Calculated properties

With r2SCAN with spin–orbit coupling, we obtain for RbAgSn<sub>2</sub>Br<sub>6</sub> [R3] a magnitude of the valence-band spin splitting of 0.00 meV, an α (VB spin splitting) of 0.17 eV Å and an energy separation of the spin-split conduction bands of 270 meV. Calculations on LiTaTe<sub>3</sub>O<sub>12</sub> [P1] with r2SCAN with spin–orbit coupling yield a magnitude of the valence-band spin splitting of 1 meV and an energy separation of the spin-split conduction bands of 0.00 meV. Calculations on Cs₂CeSe₂I₂ [I4/mmm] with r2SCAN with spin–orbit coupling yield a magnitude of the valence-band spin splitting of 0.00 meV, an α (VB spin splitting) of 0.00 eV Å, an energy separation of the spin-split conduction bands of 0.00 meV and a SOC-induced spin-splitting parameter α (conduction band) of 0.00 eV Å. With r2SCAN with spin–orbit coupling, we obtain for low-temperature argyrodite Cu<sub>8</sub>GeS<sub>6</sub> a magnitude of the valence-band spin splitting of 7 meV, an α (VB spin splitting) of 0.19 eV Å and an energy separation of the spin-split conduction bands of 0.00 meV. Calculations on Cs2PtCl4F2 [I4/mmm] with r2SCAN with spin–orbit coupling yield a magnitude of the valence-band spin splitting of 0.00 meV, an α (VB spin splitting) of 0.00 eV Å, an energy separation of the spin-split conduction bands of 0.00 meV and a SOC-induced spin-splitting parameter α (conduction band) of 0.00 eV Å. Calculations on C<sub>6</sub>H<sub>18</sub>Cl<sub>2</sub>N<sub>6</sub>Pt [P2<sub>1</sub>/c] with r2SCAN with spin–orbit coupling yield a magnitude of the valence-band spin splitting of 0.00 meV, an α (VB spin splitting) of 0.00 eV Å, an energy separation of the spin-split conduction bands of 0.00 meV and a SOC-induced spin-splitting parameter α (conduction band) of 0.00 eV Å. With r2SCAN with spin–orbit coupling, we obtain for C<sub>4</sub>H<sub>6</sub>N<sub>4</sub>O [P2<sub>1</sub>/c] a magnitude of the valence-band spin splitting of 0.00 meV, an α (VB spin splitting) of 0.00 eV Å, an energy separation of the spin-split conduction bands of 0.00 meV and a SOC-induced spin-splitting parameter α (conduction band) of 0.00 eV Å. Calculations on C<sub>28</sub>H<sub>24</sub>N<sub>2</sub>O<sub>4</sub>S<sub>2</sub> [P-1] with r2SCAN with spin–orbit coupling yield a magnitude of the valence-band spin splitting of 0.00 meV, an α (VB spin splitting) of 0.00 eV Å, an energy separation of the spin-split conduction bands of 0.00 meV and a SOC-induced spin-splitting parameter α (conduction band) of 0.00 eV Å. With r2SCAN with spin–orbit coupling, we obtain for Tl<sub>2</sub>HgGeTe<sub>4</sub> [I-42m] a magnitude of the valence-band spin splitting of 0.00 meV, an α (VB spin splitting) of 0.11 eV Å and an energy separation of the spin-split conduction bands of 10 meV. Calculations on Ra<sub>2</sub>CdO<sub>2</sub>Cl<sub>2</sub> [C2/m] with r2SCAN with spin–orbit coupling yield a magnitude of the valence-band spin splitting of 0.00 meV, an α (VB spin splitting) of 0.00 eV Å, an energy separation of the spin-split conduction bands of 0.00 meV and a SOC-induced spin-splitting parameter α (conduction band) of 0.00 eV Å. With r2SCAN with spin–orbit coupling, we obtain for niobium dioxyfluoride (NbO<sub>2</sub>F) [Cc] a magnitude of the valence-band spin splitting of 7 meV, an α (VB spin splitting) of 0.06 eV Å, an energy separation of the spin-split conduction bands of 0.00 meV and a SOC-induced spin-splitting parameter α (conduction band) of 0.13 eV Å. Calculations on K<sub>2</sub>Tl<sub>2</sub>CdF<sub>6</sub> [C2/m] with r2SCAN with spin–orbit coupling yield a magnitude of the valence-band spin splitting of 0.00 meV, an α (VB spin splitting) of 0.00 eV Å, an energy separation of the spin-split conduction bands of 0.00 meV and a SOC-induced spin-splitting parameter α (conduction band) of 0.00 eV Å. With r2SCAN with spin–orbit coupling, we obtain for C22H36N6NiO2S4 [P-1] a magnitude of the valence-band spin splitting of 0.00 meV, an α (VB spin splitting) of 0.00 eV Å, an energy separation of the spin-split conduction bands of 0.00 meV and a SOC-induced spin-splitting parameter α (conduction band) of 0.00 eV Å. Calculations on C<sub>16</sub>H<sub>40</sub>Br<sub>6</sub>Mg<sub>4</sub>O<sub>5</sub> [I-4] with r2SCAN with spin–orbit coupling yield a magnitude of the valence-band spin splitting of 0.00 meV and an energy separation of the spin-split conduction bands of 0.00 meV. Calculations on LaSb5O12 [R-3m] with r2SCAN with spin–orbit coupling yield a magnitude of the valence-band spin splitting of 0.00 meV, an α (VB spin splitting) of 0.00 eV Å, an energy separation of the spin-split conduction bands of 0.00 meV and a SOC-induced spin-splitting parameter α (conduction band) of 0.00 eV Å. Calculations on WMoSe2S2 [P-6m2] with r2SCAN with spin–orbit coupling yield a magnitude of the valence-band spin splitting of 440 meV and an energy separation of the spin-split conduction bands of 3 meV. Calculations on Rb<sub>6</sub>Ge<sub>2</sub>O<sub>7</sub> [P2<sub>1</sub>/c] with r2SCAN with spin–orbit coupling yield a magnitude of the valence-band spin splitting of 0.00 meV, an α (VB spin splitting) of 0.00 eV Å, an energy separation of the spin-split conduction bands of 0.00 meV and a SOC-induced spin-splitting parameter α (conduction band) of 0.00 eV Å. With r2SCAN with spin–orbit coupling, we obtain for Ca<sub>2</sub>BiIrO<sub>8</sub> [Cmmm] a magnitude of the valence-band spin splitting of 0.00 meV, an α (VB spin splitting) of 0.00 eV Å, an energy separation of the spin-split conduction bands of 0.00 meV and a SOC-induced spin-splitting parameter α (conduction band) of 0.00 eV Å. Calculations on tungsten oxytetrafluoride (WOF<sub>4</sub>) [I4] with r2SCAN with spin–orbit coupling yield a magnitude of the valence-band spin splitting of 27 meV, an energy separation of the spin-split conduction bands of 25 meV and a SOC-induced spin-splitting parameter α (conduction band) of 0.14 eV Å. Calculations on NaGaUO<sub>5</sub> [C2/c] with r2SCAN with spin–orbit coupling yield a magnitude of the valence-band spin splitting of 0.00 meV, an α (VB spin splitting) of 0.00 eV Å, an energy separation of the spin-split conduction bands of 0.00 meV and a SOC-induced spin-splitting parameter α (conduction band) of 0.00 eV Å. With r2SCAN with spin–orbit coupling, we obtain for NH<sub>2</sub>TeF<sub>5</sub> [P2<sub>1</sub>] a magnitude of the valence-band spin splitting of 0.00 meV and an energy separation of the spin-split conduction bands of 0.00 meV. With r2SCAN with spin–orbit coupling, we obtain for Na<sub>5</sub>NpO<sub>6</sub> [C2/m] a magnitude of the valence-band spin splitting of 0.00 meV, an α (VB spin splitting) of 0.00 eV Å, an energy separation of the spin-split conduction bands of 0.00 meV and a SOC-induced spin-splitting parameter α (conduction band) of 0.00 eV Å. With r2SCAN with spin–orbit coupling, we obtain for beta-LaSc3(BO3)4 [R32] a magnitude of the valence-band spin splitting of 0.00 meV and an energy separation of the spin-split conduction bands of 3 meV. With r2SCAN with spin–orbit coupling, we obtain for Na5AmO6 [C2/m] a magnitude of the valence-band spin splitting of 0.00 meV, an α (VB spin splitting) of 0.00 eV Å, an energy separation of the spin-split conduction bands of 0.00 meV and a SOC-induced spin-splitting parameter α (conduction band) of 0.00 eV Å. With r2SCAN with spin–orbit coupling, we obtain for Sr2LaPaS6 [R3] a magnitude of the valence-band spin splitting of 24 meV, an energy separation of the spin-split conduction bands of 30 meV and a SOC-induced spin-splitting parameter α (conduction band) of 0.14 eV Å. Calculations on NH<sub>4</sub>H<sub>2</sub>PO<sub>3</sub> [P2<sub>1</sub>/c] with r2SCAN with spin–orbit coupling yield a magnitude of the valence-band spin splitting of 0.00 meV, an α (VB spin splitting) of 0.00 eV Å, an energy separation of the spin-split conduction bands of 0.00 meV and a SOC-induced spin-splitting parameter α (conduction band) of 0.00 eV Å. Calculations on CeBr<sub>3</sub>F [Pmma] with r2SCAN with spin–orbit coupling yield a magnitude of the valence-band spin splitting of 0.00 meV, an α (VB spin splitting) of 0.00 eV Å, an energy separation of the spin-split conduction bands of 0.00 meV and a SOC-induced spin-splitting parameter α (conduction band) of 0.00 eV Å. Calculations on ScAsO<sub>3</sub> [R3m] with r2SCAN with spin–orbit coupling yield a magnitude of the valence-band spin splitting of 0.00 meV, an energy separation of the spin-split conduction bands of 0.00 meV and a SOC-induced spin-splitting parameter α (conduction band) of 0.09 eV Å. With r2SCAN with spin–orbit coupling, we obtain for Pb<sub>2</sub>MgTeO<sub>6</sub> [R-3] a magnitude of the valence-band spin splitting of 0.00 meV, an α (VB spin splitting) of 0.00 eV Å, an energy separation of the spin-split conduction bands of 0.00 meV and a SOC-induced spin-splitting parameter α (conduction band) of 0.00 eV Å. Calculations on SrPbZn2F8 [I-4] with r2SCAN with spin–orbit coupling yield a magnitude of the valence-band spin splitting of 3 meV, an energy separation of the spin-split conduction bands of 0.00 meV and a SOC-induced spin-splitting parameter α (conduction band) of 0.09 eV Å. Calculations on NaC2O3N2H3 [P21/m] with r2SCAN with spin–orbit coupling yield a magnitude of the valence-band spin splitting of 0.00 meV, an α (VB spin splitting) of 0.00 eV Å, an energy separation of the spin-split conduction bands of 0.00 meV and a SOC-induced spin-splitting parameter α (conduction band) of 0.00 eV Å. With r2SCAN with spin–orbit coupling, we obtain for Na<sub>3</sub>Mg<sub>2</sub>PaTe<sub>6</sub> [C2/m] a magnitude of the valence-band spin splitting of 0.00 meV, an α (VB spin splitting) of 0.00 eV Å, an energy separation of the spin-split conduction bands of 0.00 meV and a SOC-induced spin-splitting parameter α (conduction band) of 0.00 eV Å.